DFT results

formula & symmetry & case & theory & remark & result & experiment \\
\hline
beta-tellurium monoiodide & - & - & r2SCAN+rVV10 & - & density 5.46 g/cm3; energy above the lowest-energy combination of other phases 0 meV atom⁻¹; E$_{coh}$ per atom 2.07 eV per atom & density 5.57 g/cm³ (β, single crystal, observed density, direct density measurement) \\
Li$_2$S (lithium sulfide) & P6$_3$/mmc & (10$\bar{1}$0) face & r²SCAN & - & surface energy σ 0.2 J m⁻² & - \\
Ca3PCl3 & Pm-3m & (310) surface & r2SCAN+rVV10 & - & surface energy σ 0.7 J m⁻² & - \\
A15 V$_3$Pd & - & - & r²SCAN & - & largest site-resolved magnetic moment 0.91 μB; J$_s$ 0.00 T; Fermi-level spin polarization magnitude 0.00 %; lowest energy among non-FM spin configurations, referenced to FM -35.9 meV per magnetic atom & - \\
ordered Ba$_{0.5}$Ca$_{0.5}$P$_2$O$_6$(10$\bar{2}$) & P2$_1$/c & - & r2SCAN+rVV10 & - & surface energy σ 0.7 J m⁻² & - \\
CAsON$_2$S$_2$F$_5$ & P2$_1$/c & - & r2SCAN+rVV10 & - & magnetic moment 0.0 μ_B/atom & - \\
Cu$_4$MnSe$_4$ & P$\bar{4}$3m & - & r²SCAN & - & largest site-resolved magnetic moment 3.97 μB; J$_s$ 0.00 T; Fermi-level spin polarization magnitude 0.00 %; lowest energy among non-FM spin configurations, referenced to FM -9 meV per magnetic atom & - \\
stannite-type Cu$_2$HgSnSe$_4$ & - & - & r²SCAN & - & formation energy per atom -0.3 eV per atom & - \\
Ga$_2$AlAsSe$_3$(001) & Cm & - & r2SCAN+rVV10 & - & surface energy σ 0.6 J m⁻² & - \\
Fe$_3$Co$_4$Al & P4/mmm & - & the RPA on formation and cohesion (on r2SCAN's orbitals) & - & E$_{coh}$ (RPA) 4.26 eV per atom & - \\
Li$_3$Ni$_4$Cu & Pmna & - & r²SCAN & - & magnetic moment 0.2 μ_B/atom & - \\
D03 triiron silicide & - & - & r²SCAN & - & K$_0$ 175 GPa & - \\
ordered AlSb$_{0.875}$P$_{0.125}$(311) & F$\bar{4}$3m & - & r²SCAN & may be polar & surface energy σ 0.9 J m⁻² & - \\
CuMg$_2$InS$_4$ & I$\bar{4}$2m & - & r²SCAN & - & formation energy per atom -1.1 eV per atom & - \\
Ba$_2$Pb & Pnma & - & r²SCAN & - & formation energy per atom -0.7 eV per atom & formation enthalpy -201 kJ/mol \\
Fe$_5$GaGe$_2$ & P2/c & - & r²SCAN & the magnetic order is undecided & largest site-resolved magnetic moment 2.85 μB; J$_s$ 0.00 T; Fermi-level spin polarization magnitude 0.00 %; lowest energy among non-FM spin configurations, referenced to FM -2 meV per magnetic atom & - \\
Na2O & Fm-3m & - & r²SCAN & - & density 2.50 g/cm3; energy above the lowest-energy combination of other phases -391 meV atom⁻¹; E$_{coh}$ per atom 3.03 eV per atom & density 2.36 g/cm³, cohesive energy 3.03 eV per atom (heats of formation) \\
CdSnSb$_2$ & I$\bar{4}$2d & type: NaFeO2 & r²SCAN & - & energy of the α-NaFeO$_2$-type polymorph relative to this structure 133 meV atom⁻¹ & - \\
MnNi6Al & Fm-3m & (331) surface & r²SCAN & - & surface energy σ 2.4 J m⁻² & - \\
Sc2Os3Ir & P63/mmc & - & r²SCAN & - & density 14.28 g/cm3; energy above the lowest-energy combination of other phases 45 meV atom⁻¹; E$_{coh}$ per atom 7.13 eV per atom; electronic density of states at the Fermi level N(E$_F$) 0.78 per eV per atom & - \\
LaAgNb$_2$O$_7$(110) & P4/mmm & - & r²SCAN & - & surface energy σ 1.0 J m⁻² & - \\
RbBaCoH6 & F-43m & - & r²SCAN & - & density 3.79 g/cm3; energy above the lowest-energy combination of other phases -33 meV atom⁻¹; E$_{coh}$ per atom 2.83 eV per atom & - \\
CoAs2O4 & P42/mbc & - & r2SCAN+U & - & G-modulus 27 GPa; modulus of elasticity 71 GPa & - \\
Sr$_2$Cu$_6$P$_5$ & I4/mmm & - & r²SCAN & - & density 5.76 g/cm3; energy above the lowest-energy combination of other phases 12 meV atom⁻¹; E$_{coh}$ per atom 3.91 eV per atom; electronic density of states at the Fermi level N(E$_F$) 0.19 per eV per atom & - \\
double perovskite barium magnesium tungstate & Fm$\bar{3}$m & - & r²SCAN & - & density 7.20 g/cm3; energy above the lowest-energy combination of other phases -54 meV atom⁻¹; E$_{coh}$ per atom 6.09 eV per atom & - \\
Fe$_3$Ga$_2$Si$_4$ & Cmcm & - & r²SCAN & - & density 6.31 g/cm3; energy above the lowest-energy combination of other phases 90 meV atom⁻¹; E$_{coh}$ per atom 4.40 eV per atom; electronic density of states at the Fermi level N(E$_F$) 0.20 per eV per atom & - \\
ordered In$_{0.5}$Al$_{0.5}$Bi & I$\bar{4}$2d & - & r2SCAN+rVV10 & - & density 6.70 g/cm3; energy above the lowest-energy combination of other phases 13 meV atom⁻¹; E$_{coh}$ per atom 2.88 eV per atom; electronic density of states at the Fermi level N(E$_F$) 0.00 per eV per atom & - \\
Fe$_4$Pt & I4/m & - & r²SCAN & - & G-modulus 86 GPa; modulus of elasticity 224 GPa & - \\
BaRh$_2$Ge$_2$ & I4/mmm & - & r²SCAN & - & K$_0$ 71 GPa & - \\
WC-type NbN & P-6m2 & - & r²SCAN & - & G-modulus 226 GPa; modulus of elasticity 553 GPa & NbN (phase not stated): shear modulus 156 GPa (isotropic average); NbN (ε, hexagonal, P63/mmc): Young's modulus 480 GPa \\
ScFeSi$_2$ & Cmce & - & r²SCAN & - & K$_0$ 137 GPa & - \\
MgHfO3 & R-3 & - & HSE06 & - & computed E$_{gap}$ 6.8 eV & - \\